Crystal	Symmetry	Theory	Remark	ΔE relative to P63/mmc [meV atom⁻¹]
rhombohedral vanadium aluminium carbide (V2AlC)	R3m, #160	RPA@r2SCAN	-	17.86
cubic AuSn	Pm-3m, #221	HISS	doubtful: it includes the strain energy of another functional's geometry	210.7
orthorhombic Hf2N2S	Immm, #71	PET-MAD-S 1.6 (machine-learned potential)	-	44.99
cubic magnesium monoxide (MgO)	Pm-3m, #221	RPA@r2SCAN	-	741.7
hexagonal boron nitride (BN)	P-6m2, #187	LDA	doubtful: it includes the strain energy of another functional's geometry	-0.62
orthorhombic lanthanum trialuminide (LaAl3)	Pmmn, #59	PET-OMat-S (machine-learned potential)	-	37.68
α-silver aluminium oxide	-	PBEsol	-	-0.03
WRu3	Pmmn	TM	doubtful: it includes the strain energy of another functional's geometry	15.70